Simulation summary

According to r2SCAN+rVV10, initially pristine α-Al2O3(1-102) after substitution of 2 Cl for each of 1.6 O atoms per nm² (surface area of 1.22 nm² per cell) (remark: a rebuilt layer, which a real surface needn't reach) has a VBM of the upper half of the slab vs. vacuum of -7.52 eV and a LUMO energy of the top half of the slab with respect to the vacuum level of -2.38 eV.
At the HSE06//r2SCAN+rVV10 level, bare 2×2-reconstructed Si(111) containing adatoms and rest atoms, following bromine adsorption to 10.4 × 10¹⁴ cm⁻² (surface area of 1.53 nm² per cell) (remark: a rebuilt layer, which a real surface needn't reach; r2SCAN+rVV10 missed its lab check on level shifts) shows a VBM of the upper half of the slab vs. vacuum of -6.17 eV and a LUMO energy of the top half of the slab with respect to the vacuum level of -4.59 eV.
According to r2SCAN+rVV10, the initially bare monoclinic WO3 (001) surface at a HCl coverage of 3.7 nm⁻² (surface area of 1.08 nm² per cell) has a VBM of the upper half of the slab vs. vacuum of -8.27 eV and a LUMO energy of the top half of the slab with respect to the vacuum level of -6.61 eV.
According to r2SCAN+rVV10, TiO2(001) (anatase, initially bare) after HCl adsorption to a surface coverage of 7.0 per square nanometer (surface area of 1.28 nm² per cell) (remark: a rebuilt layer, which a real surface needn't reach; the starting surface has a lower form) has a VBM of the upper half of the slab vs. vacuum of -8.02 eV and a LUMO energy of the top half of the slab with respect to the vacuum level of -5.39 eV.